First-principles data

Within DFT (PBEsol), rutile zinc difluoride (+0.8% uniaxial strain along [100]) is found to have a unit-cell edge length c of 3.134 angstrom, a density of 4.902 g cm⁻³, an average nearest-neighbour interatomic distance of 2.031 angstrom, a d$_{min}$(F–first shell) of 2.031 angstrom, a d$_{max}$ from F to its first coordination shell of 2.044 angstrom and a mean transverse strain ε$_{trans}$ of -0.340 %. Experiment gives unstrained ZnF2 (tetragonal, P42/mnm) a = 4.703, c = 3.133 Å and a density of 4.9 g/cm³.